1. indium(III) phosphide: TPSS electron effective mass 0.05 m_e [expt.: electron mass 0.077 m_e (conductivity)]
2. rock-salt calcium sulphide, +1.2% strain applied along the [001] axis: GLLB-SC (remark: doubtful) electron effective mass 0.44 m_e
3. ScInN2 (P-4m2), +0.5% biaxial strain in the (001) plane: DFT-PBEsol electron effective mass 0.27 m_e
4. Cd1 O6 Sb2 (P-31m), constrained to the PbSb2O6 lattice: DFT-PBEsol electron effective mass 0.21 m_e
5. zinc telluride, (001) plane strained biaxially by -2.4%: LAK electron effective mass 0.12 m_e [expt.: unstrained ZnTe (F-43m): electron mass 0.124 m_e]
6. Ga1 H1 Si1 Sr1 (P3m1), (0001) plane strained biaxially by -2%: r2SCAN+D3(BJ) electron effective mass 0.31 m_e
7. rock-salt calcium selenide (Fm-3m), pressurized to 1.5 GPa: WC+SOC electron effective mass 0.36 m_e
8. cadmium telluride, pressurized to 1 GPa: DFT (LDA) electron effective mass 0.05 m_e [expt.: CdTe (F-43m) at ambient pressure: electron mass 0.096 m_e (298 K, density-of-states)]
9. Cd3 S2 Se1 (I-4m2): DFT-PBEsol electron effective mass 0.09 m_e
10. C2 Ge1 Si1 (P-4m2), -0.5% strain applied along the [001] axis: DFT-PBEsol electron effective mass 0.30 m_e
11. silicon carbide (P3m1): DFT-PBEsol electron effective mass 0.35 m_e [expt.: SiC (alpha, wurtzite, P63mc): electron mass 0.6 m_e (300 K)]
12. zinc-blende cadmium(II) sulfide (F-43m), (001) plane strained biaxially by -1.2%: PBEsol+D3 electron effective mass 0.13 m_e [expt.: unstrained CdS (P63mc): electron mass 0.2 m_e (0 K)]
13. rock-salt strontium sulphide (Fm-3m), +1.2% strain applied along the [111] axis: DFT-PBEsol electron effective mass 0.40 m_e
14. hexagonal sodium antimonide (P63/mmc), (0001) plane strained biaxially by +1%: PBE+D3(BJ) electron effective mass 0.07 m_e
15. InAlN2 (Pmc21), on the lattice of GaAlN2: DFT-PBEsol electron effective mass 0.24 m_e
16. Mg1 Se2 Zn1 (P3m1), (0001) plane strained biaxially by -1%: DFT (LDA) electron effective mass 0.12 m_e
17. Ga2 N3 Y1 (P3m1): DFT-PBEsol electron effective mass 0.16 m_e
18. rutile stannic oxide (P42/mnm), -2.4% equibiaxial strain in (001), other strain components zero: DFT-PBEsol electron effective mass 0.20 m_e [expt.: unstrained SnO2 (P42/mnm): electron mass 0.3 m_e (density-of-states)]
19. antifluorite lithium telluride (Fm-3m), -1.2% strain applied along the [111] axis: GLLB-SC electron effective mass 0.36 m_e
20. marcasite iron disulphide, pressurized to 5 GPa: DFT-PBEsol electron effective mass 1.43 m_e
21. rhombohedral potassium niobium oxide, -2.25% equibiaxial strain in (0001), other strain components zero: RPBE electron effective mass 0.96 m_e
22. zinc-blende SiGe: DFT-PBEsol electron effective mass 0.27 m_e
23. rock-salt strontia: DFT (LDA) electron effective mass 0.49 m_e [expt.: electron mass 0.77 m_e (polaron, Hall mobility)]
24. Hg1 Na2 O2 (I4/mmm), (001) plane strained biaxially by -4.5%: DFT-PBEsol electron effective mass 0.57 m_e
25. zinc-blende beryllium selenide (F-43m), (001) plane strained biaxially by -0.75%: DFT-PBEsol electron effective mass 0.34 m_e
26. fluorite CdF2 (Fm-3m), at 2.5 GPa: DFT-PBEsol electron effective mass 0.37 m_e [expt.: CdF2 (Fm-3m) at ambient pressure: electron mass 0.4 m_e]
27. 2H-copper indium oxide: DFT-PBE (remark: doubtful: the gap is so narrow that the bands may be inverted) electron effective mass 0.47 m_e
28. magnesia, (111) plane strained biaxially by -3.6%: DFT-PBEsol electron effective mass 0.36 m_e
29. Al1 B1 P2 (P3m1), +1% equibiaxial strain in (11-20), other strain components zero: DFT-PBE electron effective mass 0.29 m_e
30. In2BP3 (I-4m2): DFT-PBE (remark: doubtful: the gap is so narrow that the bands may be inverted) electron effective mass 0.13 m_e
31. half-Heusler TaFeSb (F-43m): DFT (LDA) electron effective mass 0.33 m_e
32. YScAlN3 (P3m1): PBE+SOC electron effective mass 0.28 m_e